When the reaction O-H* + HfCp(NMe2)3 → O-Hf(C5H5)(NMe2)2* + HNMe2 (HfCp(NMe2)3 = (cyclopentadienyl)tris(dimethylamido)hafnium) at a full inhibitor layer of methanesulfonic acid (bound by MeSO3H + OH* → CH3SO3* + H2O; 4.2 per nm²) on amorphous HfO2 with 6.7×10¹⁴ OH/cm² (1.19 nm² cell, gas at 10 Pa) is calculated with transition-state theory on HSE06-D3(BJ)//r²SCAN+rVV10 (remark: not checked against measurements; a higher saddle may lie on the way; an unconfirmed saddle; one patch of a glass that a learned potential made; with estimated vibrations), the log10 of the rate constant of the reaction from the adsorbed state in s⁻¹ (250 °C) is -18.1.
We ran TASK on C on Si's site with added H near the interface of HfO2/SiO2 on Si0.75Ge0.25(001) strained to Si (3.1 Å into the Si0.75Ge0.25 from interface 1, the upper (001) face of Si0.75Ge0.25 against SiO2) (remark: one site in one model; the same calculation in HSE06 missed its lab check) and found that its transition level above valence band of Si0.75Ge0.25 (0/-1) is 0.57 eV.
We ran HSE on the point defect Cu_Al in alpha-alumina [R-3c] (charge +1, spin 1/2, about C1 symmetry, nucleus: O with 3 Al at 1.85 to 1.97 Å and 1 Cu at 1.94 Å, 1.94 Å from the atom with the most spin) and found that its net p spin on the atom (in its PAW sphere) is 0.135 electrons.
We ran LAK on r²SCAN geometries on an O atom (bonded to 4 In; 3.11 Å from the defect) at an O vacancy holding one H (charge +1; as H on metal; the missing O was bonded to 3 In and 1 Zn; nearest metals Zn at 2.0 Å, In at 2.2 Å, In at 2.5 Å, In at 2.5 Å and In at 3.6 Å) in In-Ga-Zn oxide (amorphous, 3:1:2 metal atomic ratio) (remark: such values missed their lab check; a learned potential made the glass) and found that its quadrupole coupling C_Q of ¹⁷O is 2.05 MHz.
When In on Si's site next to interstitial Fe in diamond cubic Si [Fd-3m] (charge 0, spin 3/2, about C2v symmetry, nucleus: Si with 4 Si at 2.35 to 2.36 Å, 5.95 Å from the atom with the most spin, mean of 2 alike) is calculated with r²SCAN on HSE06 geometries, the net spin on the atom (in its Voronoi cell) is 0.017 electrons.
We ran PBEsol with a finer k-mesh on r²SCAN+rVV10 geometries on a shorted capacitor of wurtzite Al0.67Sc0.33N (0001) between Ti-ended TiN(111) electrodes (12 cation planes thick, ordered alloy with zigzag chains of the rarer cation, rock-salt TiN strained to fit the film, abrupt single-domain model) (remark: the same calculation in r2SCAN+rVV10 missed its lab check; the electrode is strained by up to 5.6%; includes any change in the interface's bonding) and found that its change in the electron barrier on polarization switching (pointing away from the electrode minus toward it) is -0.97 eV.
We ran LAK on r²SCAN geometries on an O atom (bonded to 3 In and 1 Zn; 3.67 Å from the defect) at an O vacancy holding one H (charge +1; as H on metal; the missing O was bonded to 2 In and 2 Zn; nearest metals Zn at 2.0 Å, In at 2.1 Å, In at 2.4 Å, Zn at 2.6 Å and Zn at 3.1 Å) in In-Ga-Zn oxide (amorphous, 3:1:1 metal atomic ratio) (remark: such values missed their lab check; a learned potential made the glass) and found that its quadrupole coupling C_Q of ¹⁷O is -1.81 MHz.
When a surface O atom (bonded to H and Si, and to Zr of the adsorbate; level with the adsorbate-free surface's top heavy atom) beside the adsorbed product of the step O-Zr(NMe2)3* → O-ZrH(NMe2)2* + MeN=CH2 (earlier: Zr(NMe2)4 binds at O-H and loses NMe2 as HNMe2) on α-cristobalite SiO2(101) with 4.9 Q³ silanols/nm² (coverage 0.61 per nm²) is calculated with r²SCAN ΔSCF on r²SCAN+rVV10 geometries (remark: its lab check passed, but had no case like this; the product may have lower forms), the core-level O 1s binding energy (from the vacuum level of the adsorbate-free surface, calibrated to one measured line) is 539.06 eV, the core-level O 1s binding-energy shift (relative to the substrate's own line) is 1.09 eV, the initial-state part of the O 1s shift (relative to the substrate's own line) is 0.89 eV and the final-state (screening) part of the O 1s shift (relative to the substrate's own line) is 0.20 eV.
We ran r²SCAN on an O dangling bond on a single Si near the SiO2/Si(001) interface (model 2) (3.8 Å into the amorphous SiO2 from interface 2, Fermi level at the VBM of Si, against H2 molecules) (remark: one site in one model; its depth differs with its charge; not checked against measurements) and found that its formation energy from the H-passivated site (charge -1) is 2.43 eV.
When AlCl* + H* → Al* + HCl* on the Ru(0001) surface is calculated with optB88-vdW//rev-vdW-DF2 (remark: this method puts whole depositions too far uphill), the reaction energy (each species adsorbed separately) is 2.11 eV.
We ran r²SCAN-D4/SMD//B3LYP-D4 on the aqueous cleavage of the Si-N bond of Si(NH2)3-N(CH3)SiH3 (a cluster model of SiCN) by F⁻ (3 further explicit waters, etchant at 1 mol/L, associative path) (remark: this method missed its lab check; the change with temperature is unreliable; ωB97M-V's Si-N barriers are far below those from measured etch rates) and found that its log10 of the Eyring rate per bond in s⁻¹ (80 °C, 1 mol/L of etchant) is 1.4.
We ran r²SCAN-D4//PBE0-D3(BJ) on the gas-phase reaction W(CO)5(PF3) → W(CO)5 + PF3 (remark: this method missed its lab check) and found that its bond dissociation enthalpy at 298 K is 178.7 kJ/mol.
We ran a collision-limit estimate on r²SCAN-D4//PBE0-D3(BJ) with Lindemann falloff on the gas-phase reaction CH3CH(CH3)NC(CH3)NC(CH3)CH3 → CH3C(CH3)NC(CH3)N + CH3CHCH3 (remark: not checked against measurements) and found that its log10 of an upper bound on the rate constant in s⁻¹ (300 °C, in 100 Pa of N2) is -5.0.
When the point defect Mn_In in bixbyite indium oxide (charge 0, spin 2, on the In site with 6 O at a mean 2.19 Å, about C2 symmetry, nucleus: O with 3 In at 2.10 to 2.18 Å and 1 Mn at 2.30 Å, 2.3 Å from the atom with the most spin, mean of 2 alike) is calculated with r²SCAN on HSE06 geometries (remark: in a test radical the isotropic part was over 25% off the all-electron value), the isotropic ¹⁷O hyperfine coupling a is -14.0 MHz and the axial ¹⁷O hyperfine coupling b (A∥ = a + 2b) is -2.38 MHz.
We ran rev-vdW-DF2 on the formation of 2 carbon adatoms from surface-bound C2 on the Si-terminated (111) facet of NiSi2 (remark: this method missed its lab check; the surface itself rearranges; a much lower path may exist) and found that its activation barrier from the adsorbed reactant is 2.83 eV.
When an O vacancy with added 2 F near the interface of amorphous Al2O3 on β-Ga2O3(-201) (1.1 Å into the amorphous Al2O3 from interface 1) is calculated with HSE (remark: one site in one model; a lower structure may be missing; not checked against measurements), the binding energy (positive if bound) relative to 2 free F atoms (Fermi level at the VBM of β-Ga2O3) is 3.96 eV and the binding energy (positive if bound) relative to 2 free F atoms (Fermi level at mid-gap of β-Ga2O3) is 8.16 eV.
When AlN (wurtzite), B content 12.5% and Y content 12.5% of cation sites (stress-free, one quasi-random Al36B6Y6N48 cell) is calculated with LDA, the static permittivity perpendicular to c (at fixed strain) is 10.30 and the static permittivity along c (at fixed strain) is 11.88.
When the initial uptake of MoCl5 after the inhibitor acetic acid (100 Pa; a full layer wherever it stays) on amorphous Si3N4 with 4.3 NH2 and 4.3 NH per nm² versus amorphous SiO2 with 4.1 OH per nm² (precursor at 10 Pa) is calculated with transition-state theory on HSE06-D3(BJ)//r²SCAN+rVV10 (no better than guessing on published processes) (remark: r2SCAN+rVV10 missed its lab check on sticking probabilities; first steps on ideal surfaces, not a film's selectivity; one patch of a glass that a learned potential made; the limits are for a further step that takes 1 s or no time; the slab has a lower form; this approach missed its lab check on selectivity; uptake on Si3N4 is rough), the lower limit of log10 of the uptake rate on Si3N4 over that on SiO2 (250 °C) is 10.3 and the upper limit of log10 of the uptake rate on Si3N4 over that on SiO2 (250 °C) is 18.0.
We ran transition-state theory on rev-vdW-DF2//r²SCAN+rVV10 on the reaction GeH4(g) → GeH3* + H* (dissociative adsorption; GeH3 goes to the C atom and H to the Si atom) at the two atoms of one dimer (bare Si and bare C) on bare silicon (001) wafer surface, 2×1 reconstructed (2.36 nm² cell) (remark: r2SCAN+rVV10 missed its lab check on barriers) and found that its log10 of the rate of crossing the barrier in s⁻¹ (from the gas at 1 Torr, per free site, 400 °C) is 2.4, its log10 of the rate of crossing the barrier in s⁻¹ (from the gas at 1 Torr, per free site, 600 °C) is 2.5, its log10 of the rate of crossing the barrier in s⁻¹ (from the gas at 1 Torr, per free site, 800 °C) is 2.6, its log10 of the rate of crossing the barrier in s⁻¹ (from the gas at 1 Torr, per free site, 1000 °C) is 2.7, its log10 of the rate constant of crossing the barrier in s⁻¹ (from the adsorbed state, 400 °C) is 8.7 and its log10 of the rate constant of crossing the barrier in s⁻¹ (from the adsorbed state, 600 °C) is 9.3.
We ran r²SCAN on an extra K atom in amorphous Y2O3 (charge +1, Fermi level at mid-gap, mean over cells' lowest sites) (remark: not checked against measurements; a learned potential made the glass; the glass settled further in some cells) and found that its solution energy (against bulk K) is -0.69 eV and its solution energy (against a free K atom) is -1.54 eV.
When Sc-Si divacancy in ScSi [Cmcm] is calculated with RPBE (remark: the same calculation in r2SCAN missed its lab check on diffusion in compounds), the migration barrier (along c) is 1.30 eV and the activation energy of diffusion, formation plus migration (along c, stoichiometric crystal at 300 °C) is 4.41 eV.
We ran r²SCAN+rVV10 on 12.5 cat.% Y-doped tetragonal (P42/nmc) ZrO2 with charge-compensating vacancies on 3.12% of the oxygen sites and the dopants filling consecutive cation planes perpendicular to the c axis of the polar phase (stress-free, Zr28Y4O62 cell) and found that its volume per cation site is 33.97 Å³.
When Hf2Pd2In [P4/mbm] (r2SCAN structure) is calculated with r²SCAN, the mean Fermi velocity is 5.26 ×10⁵ m/s.
When an O atom (bonded to 1 In and 2 Ga; 3.75 Å from the defect) at interstitial H (charge -1; as a hydroxyl; nearest metals Ga at 2.3 Å, In at 2.5 Å, In at 2.8 Å, In at 3.1 Å and In at 3.4 Å) in a-InGaO (In:Ga = 1:1) is calculated with r²SCAN (remark: such values missed their lab check; a learned potential made the glass; metals trap two of the electrons, and in HSE06 such forms are almost never as stable as charge +1; includes a lasting rearrangement of the glass), the quadrupole coupling C_Q of ¹⁷O is 4.59 MHz and the field-gradient asymmetry η is 0.59.
When bromine atom replacing tellurium in a free-standing GaTe monolayer is calculated with r²SCAN+rVV10, the most stable charge with Fermi level in mid gap is 1 e.
We ran LAK on r²SCAN geometries on an O atom (bonded to 2 In and 1 Ga; 3.87 Å from the defect) at interstitial H (charge -1; as H on metal; nearest metals Ga at 1.6 Å, Ga at 2.6 Å, In at 2.7 Å, Zn at 2.9 Å and Ga at 3.0 Å) in InGaZnO4 (amorphous) (remark: such values missed their lab check; a learned potential made the glass; usually not the lowest form at this charge) and found that its quadrupole coupling C_Q of ¹⁷O is 4.90 MHz.
We ran ωB97X-D3(BJ) on gaseous IrH(PF3)3 (name: hydridotris(trifluorophosphine)iridium) and found that its Hirshfeld charge on the Ir atom is -0.23 e, its Hirshfeld charge on the H atom is -0.06 e, its least positive Hirshfeld charge on one trifluorophosphine ligand is 0.06 e and its most positive Hirshfeld charge on one trifluorophosphine ligand is 0.12 e.
We ran ωB97X-D3(BJ) on an intermediate of the gas-phase reaction HfCp2Cl2 + HOSiH2OSiH2OH → Hf(OSiH2OSiH2OH)CpCl2 + CpH (singlet, whose only reacting bonds are the old H-O and the new Hf-O and the new H-C; path: direct proton transfer from the second OH; second reactant: a molecular model of a pair of neighbouring silanols; surface modeled: silica) and found that its Hf-O distance (bond that the reaction forms) is 2.35 Å, its Hf-O Mayer bond order (bond that the reaction forms) is 0.32, its H-C distance (bond that the reaction forms) is 1.10 Å, its H-C Mayer bond order (bond that the reaction forms) is 0.91, its H-O distance (bond that the reaction forms) is 3.52 Å and its H-O Mayer bond order (bond that the reaction forms) is 0.00.
We ran HSE06 at r²SCAN's lattice on the point defect H_i in zinc-blende aluminum arsenide (charge +1, Cs but nearly C3v symmetry, local vibrational mode: the 2nd highest of 6) (remark: may lie within the host's longitudinal optical band) and found that its harmonic wavenumber (64-site cell, one k-point) is 447 cm-1.
We ran ωB97X-D3(BJ) on gaseous SnMe2I⁻ (singlet, anion of: iododimethyltin) and found that its Sn-C distance (center to ligand) is 2.212 Å, its Sn-I distance is 2.854 Å, its C-Sn-C angle is 93 degrees and its C-Sn-I angle is 93 degrees.
We ran ωB97X-D3(BJ) on the gas-phase protolysis MoCp(CO)2(NO) + CH3OH → Mo(CH3O)(CO)2(NO) + CpH and found that its activation entropy at 298 K and 1 bar (from separated reactants, singlet path) is -163.7 J/(mol K) and its zero-point contribution to the activation enthalpy (from separated reactants, singlet path) is -11.5 kJ/mol.
We ran ωB97M-V//ωB97X-D3(BJ) on the dipolar dissociation (DD) channel e⁻ + WOCl3 → O⁻ + [WCl3]⁺ + e⁻ (gas phase) (remark: not checked against measurements; a ground state's spin is unsure) and found that its thermochemical threshold energy at 0 K is 13.70 eV.